AuCr2S4 (space group Fd-3m) | r²SCAN | magnetization 0.47 T | DOS spin polarization at E$_F$ 60 %
Sc$_3$AlO (space group Pm$\bar{3}$m) | r²SCAN | ΔH$_f$ -1.56 eV/atom
K2CuBr4 (space group P4/mmm) | r²SCAN+U+rVV10 | mean atoms-in-molecules (AIM) basin volume for K 21.2 Å3 | mean atoms-in-molecules (AIM) basin volume for Cu 16.8 Å3 | mean atoms-in-molecules (AIM) basin volume for Br 38.8 Å3
La$_2$Ir$_7$ (space group R$\bar{3}$m) | r²SCAN (remark: metallic, and in good metals electrons carry most of the heat) | B/G 3.20 | longitudinal sound velocity v$_L$ 4.27 km s⁻¹ | v$_t$ 2.01 km s⁻¹ | mean sound speed 2.26 km s⁻¹ | Debye temperature T$_D$ 255 K | κ$_{ph}$,min 0.66 W m-1 K-1
CuFeCrO4 (space group P4122) | r²SCAN+U | VBM offset between the two spin channels 0.11 eV | energy of the other spin channel's band edge above the conduction band minimum 0.70 eV
Hf$_2$Pd$_2$AlSb (space group I$\bar{4}$2d) | r²SCAN shifted to the HSE06 gap | computed absorption onset energy minus bandgap 0.31 eV | direct absorption edge (α = 10 μm⁻¹) 1.57 eV | direct optical absorption coefficient α at λ = 589 nm 37 per μm | maximum theoretical PV efficiency for a 0.5-micrometer-thick absorber (direct absorption only) 18.0 %
In$_4$HfTe$_4$ (space group R$\bar{3}$) | r²SCAN+rVV10 | ΔH$_f$ -0.45 eV/atom
NH$_4$NaLi$_2$(SO$_4$)$_2$ (space group C2) | r²SCAN | E$_{hull}$ 0.0 meV atom⁻¹ | cohesive energy E$_c$ 4.16 eV/atom | mass per unit volume 2.18 g/cm³